First-principles data

| Crystal | Space group | System | Functional | Remark | Gallium-69 contact hyperfine constant [MHz] | Anisotropic part (A∥ − a_iso)/2 of the ⁶⁹Ga hyperfine interaction [MHz] |
|---|---|---|---|---|---|---|
| InGaZnO₄ | P2/m, #10 | gallium-site platinum (PtGa), Ga and Zn ordered in rows, charge 0, spin 1/2, about Cs symmetry, nucleus: Ga with 5 O at 1.91 to 2.02 Å, 3.14 Å from the atom with the most spin | r2SCAN on HSE06 geometries | the isotropic part lacks core polarization; in a test radical the isotropic part was over 25% off the all-electron value | -28.5 | 0.41 |